With r2SCAN+rVV10, we obtain for tetragonal Rb2CaH4(001) grown on chalcopyrite silver aluminum telluride (110) a work of interfacial separation of 0.36 J/m^2, a shortest distance across the interface of 1.62 Å and an interface dipole Δ of -1.98 eV.

Calculations on N in place of Ge at the interface of Al(001) on Ge(001) (1.55×10¹⁴ per cm²) with HSE06 (remark: another sort of site lies lower; an idealized interface; the same calculation in r2SCAN failed its lab check) yield an interface segregation energy E_seg with respect to bulk Ge of -3.06 eV and a Schottky barrier height change for electrons relative to the clean interface of 0.03 eV.

With r2SCAN+rVV10 with HSE06 band edges, we obtain for ferroelectric orthorhombic hafnium oxide (100) with an orthorhombic disilicon dinitride oxide (110) overlayer a valence-band edge of Si2N2O above that of HfO2 of 1.48 eV and a conduction-band edge of Si2N2O above that of HfO2 of 2.09 eV.

With r2SCAN+rVV10, we obtain for orthorhombic molybdenum diphosphide (021) grown on monoclinic zinc metasilicate (110) a shortest distance across the interface of 1.62 Å and an interface dipole Δ of -1.52 eV.

Calculations on hexagonal beryllium(0001) grown on tetragonal Pt3Ge(101) with r2SCAN+rVV10 yield a work of interfacial separation of 3.47 J/m^2, a shortest distance across the interface of 2.16 Å and a Φ(Be) − Φ(Pt3Ge) of 0.03 eV.

With r2SCAN, we obtain for a PdGa/zinc sulfide (001) stack an interfacial energy of 1.30 J/m^2.

With r2SCAN+rVV10 with HSE06 band edges, we obtain for a fcc copper(111) contact on orthorhombic gold(III) oxide (110) (remark: this method failed a lab check: a barrier's change between two metals on one substrate) an electron Schottky barrier of 1.39 eV and a hole Schottky barrier of 1.11 eV.

With r2SCAN+rVV10 with HSE06 band edges, we obtain for Mo0.5W0.5Se2 on MoTe2 a conduction-band edge of Mo0.5W0.5Se2 above that of MoTe2 of 0.060 eV.

With r2SCAN with hybrid band edges, we obtain for the Ga0.8La0.2O1.09N0.27/gallium nitride interface (remark: a learned potential made the glass) a valence-band edge of GaN above that of Ga0.8La0.2O1.09N0.27 of 0.024 eV.

With r2SCAN+rVV10 with HSE06 band edges, we obtain for a hexagonal tantalum diboride (10-11) contact on monoclinic zirconium triselenide (001) (remark: this method failed a lab check: a barrier's change between two metals on one substrate) an electron Schottky barrier of 0.23 eV and a hole Schottky barrier of 0.71 eV.

Calculations on Amm2 BaTiO3(100) on F-43m ScAuSn(100) with r2SCAN+rVV10 yield a work of interfacial separation of 1.53 J/m^2, a shortest distance across the interface of 2.02 Å and an interface dipole Δ of -0.13 eV.

Calculations on Ga0.9375In0.0625As/Ga0.3125Al0.6875As on Ga0.9375In0.0625As(001) with HSE06+SOC yield a conduction-band edge of Ga0.3125Al0.6875As above that of Ga0.9375In0.0625As of 0.375 eV, a valence-band edge of Ga0.9375In0.0625As above that of Ga0.3125Al0.6875As of 0.397 eV, a theoretical bandgap of Ga0.9375In0.0625As of 1.169 eV and a theoretical bandgap of Ga0.3125Al0.6875As of 1.942 eV.